Calculations on Se substituting for Si in atomic layer 1 of the interface between amorphous Ti$_{0.50}$Si$_{0.50}$ and Si (site 3, coordinated by 3 Ti and 3 Si, sample 23) with PET-MAD (a learned potential, unrelaxed) yield an E$_{seg}$ relative to the bulk of -1.13 eV.